DFT results

Formula, System, Theory, Remark, "H trapping energy relative to the H interstitial 5.1 Å into GaN (positive = bound), E_F = E_C of GaN [eV]"
Si on Ga's site with added H near the interface of Al2O3 on GaN(0001), "depth 0.9 Å in the GaN, Ga-polar (0001) face against Al₂O₃, interface 1", DFT-HSE06, one site in one model; not checked against measurements, 1.26